DFT results

Within HSE06, the (Va_Se–In_Zn) defect complex in zinc-blende ZnSe (global-minimum configuration found for each charge state) (remark: it may have changed its form; not checked against measurements) is found to have a defect level (+1/-1) above E_v with -2% biaxial strain in the (001) plane, in the energetically preferred orientation of 1.889 eV and a (+1/-1) charge transition level above the VBM at -1% strain under uniaxial stress along [110], most favorable defect orientation of 2.025 eV. Within HSE06, the (Li_i–Ga_As) defect complex in ZB GaAs (global-minimum configuration found for each charge state) (remark: the spin is unsure; it may have changed its form) is found to have a defect level (+1/0) above E_v with -2% biaxial strain in the (001) plane, in the energetically preferred orientation of 0.106 eV.